Computed values

(100)-oriented ZrAu2Al2 surface (space group P4/nmm, no. 129), 4.1 Å film
functional: DFT-HSE06
electron work function: 4.16 eV

(10-10)-oriented Sc4IrCu2Al surface (space group R-3m, no. 166), 4.0 Å film
functional: DFT-HSE06
electron work function: 3.20 eV

(10-10)-oriented Sc4AgZn2Al surface (space group R-3m, no. 166), 6.8 Å film
functional: N12
electron work function: 3.16 eV

YNi4Ga2Al (space group R-3m), (11-20) surface, 10.0 Å film
functional: DFT-r2SCAN
electron work function: 4.37 eV

Ca2YZn3, film, in (110) orientation,, about 8 Å thick
functional: DFT-r2SCAN
electron work function: 3.31 eV

(100)-oriented HfPd2Cu surface (space group I4/mmm, no. 139), 9.8 Å film
functional: DFT-r2SCAN
electron work function: 4.25 eV

MoO2, film, in (111) orientation,, about 8 Å thick, with S for the outermost O
functional: PBEsol+SOC
electron work function: 5.50 eV

(100)-oriented TaWAu surface (space group P4/nmm, no. 129), 4.9 Å film
functional: DFT-HSE06
remark: doubtful
electron work function: 4.05 eV

(110)-oriented MgHfZrPd surface (space group P4mm, no. 99), 13.8 Å film
functional: MGGAC
electron work function: 3.99 eV

(010)-oriented Au3In2Sb surface (space group Cmcm, no. 63), 3.7 Å film
functional: DFT-HSE06
electron work function: 4.10 eV

(100)-oriented Sr2SnSb2 surface (space group P4/mbm, no. 127), 4.1 Å film
functional: DFT-PBEsol
electron work function: 3.68 eV

YIr2P2 (space group P4/nmm), (100) surface, 4.1 Å film
functional: TASK
electron work function: 4.03 eV

(10-10)-oriented Sc3Au2CuZn3 surface (space group P-62m, no. 189), 18.2 Å film
functional: DFT (LDA)
electron work function: 3.92 eV

(100)-oriented Pd6SnTe2 surface (space group I4mm, no. 107), 6.0 Å film
functional: DFT-r2SCAN
electron work function: 4.69 eV

Ti6Bi2P, (10-10) film, about 12 Å thick (on the ordered crystal's own axes), with Sc for the outermost Ti
functional: DFT-HSE06
remark: doubtful
electron work function: 3.52 eV

Sr2TaO4 (space group I4/mmm), (100) surface, 8.0 Å film
functional: DFT-r2SCAN
electron work function: 2.78 eV